At the TASK level, an O vacancy near the interface of SiO2 on polar 4H-SiC surfaces (0.9 Å into the amorphous SiO2 from interface 1, the Si face, (0001), of 4H-SiC against SiO2, at a site bonded to 2 Si) (remark: one site in one model; shallow levels aren't counted) shows an equilibrium defect charge for any Fermi-level position in the band gap of 4H-SiC of 0.00 e.